Ta transport along the Σ9 (221) symmetric [1-10]-tilt grain boundary in face-centered cubic Cu
functional: r2SCAN meta-GGA
remark: this method missed its lab check
E_segr vs the solute in its ground-state site in bulk Cu (<0 = bound): -0.31 eV